Computed values

| formula | symmetry | functional | mean atomic volume [Å³/atom] |
|---|---|---|---|
| trigonal Ir2Mg3Si2Zn | P3m1 | PET-OMat-S (machine-learned potential) | 16.4 |
| orthorhombic As4Ga5P | Imm2 | PBEsol | 22.1 |